First-principles data

At the r2SCAN+rVV10 with HSE06 band edges level, Pr on Cd's site in CsCdBr3 in P63/mmc (remark: 4f levels left out) shows a (0/1+) CTL above the VBM of 3.26 eV, a donor ionization energy (0/1+) of 0.86 eV, an acceptor ionization energy (1-/0) of 3.26 eV and a (1-/0) CTL below the CBM of 0.86 eV.
At the HSE06 level, the Zn_Ba defect in PtZnBa3O6 in R-3c, rhombohedral shows a (0/1+) CTL above the VBM of 0.34 eV and a donor ionization energy (0/1+) of 3.97 eV.
According to r2SCAN with HSE06 band edges, S vacancy in Ca2AgBiS4 in Fmm2 (site 8d at 0.24 0 0.71) (remark: further charges may be stable) has a (0/2+) CTL above the VBM of 0.58 eV and a (0/2+) CTL below the CBM of 0.73 eV.
According to r2SCAN with HSE06 band edges, the N_O defect in pre-perovskite lead titanate (8h position, fractional coordinates 0.03, 0.6, 0) has a (0/1+) CTL above the VBM of 0.72 eV, a donor ionization energy (0/1+) of 2.79 eV, an acceptor ionization energy (1-/0) of 0.95 eV and a (1-/0) CTL below the CBM of 2.56 eV.
According to DD-RSH-CAM, the V_Nb defect in NbTmBa2O6 in Fm-3m, cubic (remark: 4f levels left out) has a (1-/3+) CTL above the VBM of 2.43 eV, a (1-/3+) CTL below the CBM of 3.20 eV, a (5-/1-) CTL above the VBM of 2.80 eV and a (5-/1-) CTL below the CBM of 2.82 eV.
At the r2SCAN+rVV10 with HSE06 band edges level, the Al_Mg defect in CdMgTe2 in P3m1, trigonal shows a (0/1+) CTL above the VBM of 2.19 eV and a donor ionization energy (0/1+) of 0.03 eV.
At the DD-RSH-CAM level, the H_i defect in SrBaO2 in R-3m, rhombohedral shows a (1-/1+) CTL above the VBM of 4.29 eV and a (1-/1+) CTL below the CBM of 1.09 eV.
According to HSE06, the Eu_La defect in double perovskite PtZnLa2O6 has an acceptor ionization energy (1-/0) of 2.74 eV and a (1-/0) CTL below the CBM of 0.61 eV.
According to r2SCAN with HSE06 band edges, Al on Ti's site in Zn2Ti3O8 in P4332 (remark: further charges may be stable) has an acceptor ionization energy (1-/0) of 1.10 eV and a (1-/0) CTL below the CBM of 3.31 eV.
At the HSE06 level, the C_N defect in Ga3ScN4 in Cm, monoclinic (Wyck. 2a, frac. coords. 0.31 0 0.3) shows a (0/3+) CTL above the VBM of 0.97 eV, a (0/3+) CTL below the CBM of 2.42 eV, an acceptor ionization energy (1-/0) of 1.06 eV and a (1-/0) CTL below the CBM of 2.33 eV.
According to r2SCAN+rVV10 with HSE06 band edges, the Co_In defect in InBiS3 in P2_1/m, monoclinic has a (2-/1-) CTL above the VBM of 1.81 eV and a (2-/1-) CTL below the CBM of 0.16 eV.
At the HSE06 level, F on Se's site in Ra2SrSe3 in P-3m1 (site 2d at 1/3 2/3 0.85) shows a (0/1+) CTL above the VBM of 2.92 eV and a donor ionization energy (0/1+) of 0.04 eV.